Calculations on YNiZnGa2 [#119] with r2SCAN yield an electrons per atom (filled shells, Ga 4s) of 1.2, a band centre from the Fermi level (filled shells, Ga 4s) of -6.97 eV, an electrons per atom (filled shells, Ga 4p) of 2.7 and a band centre from the Fermi level (filled shells, Ga 4p) of -2.87 eV.
Calculations on Sr2GaGeN [#11] with r2SCAN yield an electrons per atom (filled shells, Ge 4p) of 3.6, a band centre from the valence band top (filled shells, Ge 4p) of -1.81 eV, an electrons per atom (filled shells, N 2p) of 4.6 and a band centre from the valence band top (filled shells, N 2p) of -2.53 eV.
Calculations on Y2Ir4SnGe3 [#115] with r2SCAN yield an electrons per atom (filled shells, Y 4d) of 1.9, a band centre from the Fermi level (filled shells, Y 4d) of -2.78 eV, an electrons per atom (filled shells, Ir 5d) of 8.1, a band centre from the Fermi level (filled shells, Ir 5d) of -3.03 eV, an electrons per atom (filled shells, Sn 5s) of 1.3 and a band centre from the Fermi level (filled shells, Sn 5s) of -8.51 eV.
With r2SCAN, we obtain for W3Al2GeSi3 [C2] an electrons per atom (filled shells, Ge 4p) of 2.7, a band centre from the Fermi level (filled shells, Ge 4p) of -4.91 eV, an electrons per atom (filled shells, Si 3p) of 2.7 and a band centre from the Fermi level (filled shells, Si 3p) of -4.46 eV.
Calculations on Ti10Si3Sb3 [#189] with r2SCAN yield an electrons per atom (filled shells, Ti 3d) of 3.0, a band centre from the Fermi level (filled shells, Ti 3d) of -1.71 eV, an electrons per atom (filled shells, Si 3p) of 3.2, a band centre from the Fermi level (filled shells, Si 3p) of -3.17 eV, an electrons per atom (filled shells, Sb 5s) of 1.5 and a band centre from the Fermi level (filled shells, Sb 5s) of -10.79 eV.
With r2SCAN+rVV10, we obtain for Ca3Sb4 [#63] an electrons per atom (filled shells, Sb 5s) of 1.8, a band centre from the Fermi level (filled shells, Sb 5s) of -9.26 eV, an electrons per atom (filled shells, Sb 5p) of 4.1 and a band centre from the Fermi level (filled shells, Sb 5p) of -2.58 eV.
With r2SCAN, we obtain for Cu2AgZn2 [#12] an electrons per atom (filled shells, Cu 3d) of 9.8, a band centre from the Fermi level (filled shells, Cu 3d) of -3.07 eV, an electrons per atom (filled shells, Ag 4d) of 9.8, a band centre from the Fermi level (filled shells, Ag 4d) of -5.56 eV, an electrons per atom (filled shells, Zn 3d) of 10 and a band centre from the Fermi level (filled shells, Zn 3d) of -7.76 eV.
With r2SCAN+rVV10, we obtain for La5YP6 [#12] an electrons per atom (filled shells, La 5d) of 1.9, an electrons per atom (filled shells, La 4f) of 0.2, a band centre from the Fermi level (filled shells, La 4f) of -1.20 eV, an electrons per atom (filled shells, Y 4d) of 1.8, an electrons per atom (filled shells, P 3p) of 4.0 and a band centre from the Fermi level (filled shells, P 3p) of -1.59 eV.
With r2SCAN, we obtain for LaNiGe3 [#65] an electrons per atom (filled shells, Ge 4s) of 1.4, a band centre from the Fermi level (filled shells, Ge 4s) of -8.73 eV, an electrons per atom (filled shells, Ge 4p) of 2.7 and a band centre from the Fermi level (filled shells, Ge 4p) of -3.23 eV.
With r2SCAN, we obtain for Rb2CePd3F12 [#166] an electrons per atom (filled shells, Rb 4p) of 6.0, a band centre from the valence band top (filled shells, Rb 4p) of -8.99 eV, an electrons per atom (filled shells, Ce 5d) of 1.2, a band centre from the valence band top (filled shells, Ce 5d) of -3.59 eV, an electrons per atom (filled shells, Ce 4f) of 0.8 and a band centre from the valence band top (filled shells, Ce 4f) of -2.58 eV.
With r2SCAN, we obtain for CaCoZn2Ga [P4/mmm] an electrons per atom (filled shells, Co 3d) of 8.1, a band centre from the Fermi level (filled shells, Co 3d) of -2.20 eV, an electrons per atom (filled shells, Zn 3d) of 10, a band centre from the Fermi level (filled shells, Zn 3d) of -7.36 eV, an electrons per atom (filled shells, Ga 4s) of 1.5 and a band centre from the Fermi level (filled shells, Ga 4s) of -6.53 eV.
With r2SCAN, we obtain for Ag4Au3Zn [C2/m] an electrons per atom (filled shells, Ag 4d) of 9.9, a band centre from the Fermi level (filled shells, Ag 4d) of -4.86 eV, an electrons per atom (filled shells, Au 5d) of 9.8, a band centre from the Fermi level (filled shells, Au 5d) of -4.45 eV, an electrons per atom (filled shells, Zn 3d) of 10 and a band centre from the Fermi level (filled shells, Zn 3d) of -7.74 eV.
With r2SCAN, we obtain for Ba8IrPdPt2 [Cmmm] an electrons per atom (filled shells, Ba 5p) of 6.0, a band centre from the Fermi level (filled shells, Ba 5p) of -13.90 eV, an electrons per atom (filled shells, Ir 5d) of 8.9, a band centre from the Fermi level (filled shells, Ir 5d) of -1.57 eV, an electrons per atom (filled shells, Pd 4d) of 9.7 and a band centre from the Fermi level (filled shells, Pd 4d) of -2.61 eV.
Calculations on RbUSe2F [P21/m] with r2SCAN+rVV10 yield an electrons per atom (filled shells, Se 4p) of 4.6, a band centre from the valence band top (filled shells, Se 4p) of -2.37 eV, an electrons per atom (filled shells, F 2p) of 5.4 and a band centre from the valence band top (filled shells, F 2p) of -6.18 eV.
Calculations on Li2TcI6 [#148] with r2SCAN+rVV10 yield an electrons per atom (filled shells, Tc 4d) of 5.7, a band centre from the valence band top (filled shells, Tc 4d) of -2.84 eV, an electrons per atom (filled shells, I 5p) of 5.3 and a band centre from the valence band top (filled shells, I 5p) of -1.79 eV.
Calculations on ordered CaGa1.5Al0.5 [#69] with r2SCAN yield an electrons per atom (filled shells, Ga 4s) of 1.1, a band centre from the Fermi level (filled shells, Ga 4s) of -6.72 eV, an electrons per atom (filled shells, Ga 4p) of 2.7, a band centre from the Fermi level (filled shells, Ga 4p) of -2.32 eV, an electrons per atom (filled shells, Al 3p) of 2.5 and a band centre from the Fermi level (filled shells, Al 3p) of -2.37 eV.